Task: estimate the PBEsol ΔSCF on r2SCAN+rVV10 geometries result for a surface Al atom (bonded to 5 O; 1.4 Å below the adsorbate-free surface's top heavy atom) beside intact adsorbed MoF6 on hydroxylated α-Al2O3(0001) surface with 15.3 bridging OH groups per nm² (areal coverage of 0.73 per square nanometer) (remark: its lab check passed, but had no case like this; a bond of the surface opens).
Answer: aluminum 2p3/2 core-electron binding energy shift (ΔCEBE) from the same level in the substrate 0.47 eV